Q: What does TM give for Pd2CuIn (space group P4/mmm, no. 123)?
A: The calculated energy band gap is 0.00 eV.

Task: estimate the r2SCAN result for ordered Sn0.375Ge0.625 (space group P-43m, no. 215).
Answer: density 5.475 g/cm^3, mean nearest-neighbour (NN) spacing 2.559 angstrom, a 6.020 angstrom and average of the 4 shortest interatomic distances from the Sn site 2.640 angstrom

Q: What does r2SCAN give for Pd7In (space group I4/mmm, no. 139) (pressurized to 7.5 GPa)?
A: The density of states within about 0.2 eV of the Fermi energy is 1.131 states/eV per atom.

Task: estimate the r2SCAN result for PtMoO4 (space group P-1).
Answer: density 8.990 g/cm^3, mean nearest-neighbour (NN) spacing 1.972 angstrom, a 6.790 angstrom, lattice constant b 6.849 angstrom and lattice parameter c 7.269 angstrom